DFT results

| Formula | Space group | Case | Functional | Remark | Result |
|---|---|---|---|---|---|
| Mn2FeCo | I-4m2 | (100) surface, 6.9 Å film | r2SCAN | - | net moment 2.65 μB per atom |
| WMo3S6Te2 | P3m1 | - | r²SCAN+rVV10 | - | lattice constant a 3.259 Å; lattice constant c 25.85 Å |
| IrIn5 | Pmma | neutral In vacancy (site 3 of 4), 24-atom cell | HISS | - | density of states within about 0.4 eV of the Fermi level 0.329 states/eV per atom |
| Ti3IrO | I4/mcm, no. 140 | neutral O vacancy (V_{O}), 30-atom cell, from the pure elements | MACE-MPA-0 (machine-learned potential) | - | defect formation energy 6.31 eV |
| ScHfAg4 | P4/mmm, no. 123 | - | r2SCAN | - | volume 18.5 Å³ per atom |
| boron nitride | F-43m, no. 216 | Cr substitutional on B (Cr_{B}), 1 in 27 | PBEsol+DMFT | - | largest lasting moment of a d shell in the paramagnet 2.764 μB; largest instantaneous moment of a d shell 2.988 μB |
| (010) SrW2O6 surface | C2/m, no. 12 | 13.2 Å film | PBEsol | - | ionization potential 5.96 eV |
| (001) InRhO3 surface | Pnma, no. 62 | 7.9 Å film | PBEsol | - | electron affinity 4.76 eV |
| (001) Ti3Ni surface | Cmcm, no. 63 | 6.1 Å film | vdW-DF2 | - | density of states within about 0.2 eV of the Fermi level 1.736 states/eV per atom |
| rock-salt HfC | Fm-3m | Na substituting for Hf, 1 in 16 | r2SCAN | - | density of states within about 0.4 eV of the Fermi level 0.244 states/eV per atom |
| P2S7 | P-1, no. 2 | neutral S vacancy (V_{S}) (site 1 of 7), 36-atom cell, P-rich | TM | doubtful: it includes the strain energy of another functional's geometry | defect formation energy 1.30 eV |
| (11-20) CoPdGe2Si2 surface | R3m, no. 160 | 4.0 Å film | PBEsol | - | work function 4.56 eV |
| ordered CuI0.75Cl0.25 | P-43m, no. 215 | - | SevenNet-0 (machine-learned potential) | - | energy of formation -0.30 eV per atom |
| Ga3AlAs2Sb2 | Cmm2 | - | LDA | - | calculated gap between filled and empty levels 0.065 eV |
| Ag2B2MnO6 | R-3, no. 148 | Ge substitutional on B (Ge_{B}), 1 in 8 | OFR2 | - | net spin moment of the cell 13 μB; largest spin moment on one atom 3.671 μB |
| (100) HfZrSn surface | P4/nmm, no. 129 | 8.2 Å film | PBEsol | - | surface energy 1.91 J/m² |
| Pt4Au4MgAg7 | R3m, no. 160 | - | EAM (force field) | - | shear modulus (Hill average) 38.13 GPa; Young's modulus (Hill average) 105.2 GPa; highest zone-centre vibration of the computed cell 366.4 cm⁻¹; Poisson's ratio (Hill average) 0.380; longitudinal speed of sound in a polycrystal 3.622 km/s; transverse speed of sound in a polycrystal 1.596 km/s |
| YbBi2O4I | P4/mmm, no. 123 | S substitutional on O (S_{O}), 1 in 16 | r²SCAN+D3(BJ) | - | density of states within about 0.4 eV of the Fermi level 1.374 states/eV per atom |
| (11-20) hafnium indium carbide surface | R3m, no. 160 | 8.2 Å film | HSE06 | doubtful: it includes the strain energy of another functional's geometry | surface energy 2.34 J/m² |
| BaMgSiS4 | P21/m, no. 11 | Al substitutional on Mg (Al_{Mg}), 1 in 4 | PBEsol | doubtful | net spin moment of the cell 0.307 μB; largest spin moment on one atom 0.053 μB |
| Mg2Zn3Al2 | - | thin (010)-oriented layer, about 10 Å thick (on the ordered crystal's own axes), with Hg for the outermost Mg | HISS | - | work function 4.54 eV |
| K2Ag2TiSe4 | C222, no. 21 | neutral Ti-on-Ag antisite (Ti_{Ag}) (site 2 of 2), 36-atom cell | PBEsol | - | net spin moment of the cell 1 μB; largest spin moment on one atom 0.311 μB |
| BaMg3 | Fm-3m, no. 225 | - | PBEsol | - | volume 29.2 Å³ per atom |
| CuCr2O4 | Fd-3m | neutral H interstitial, 28-atom cell, from the pure elements | r²SCAN+rVV10 | - | defect formation energy -0.08 eV |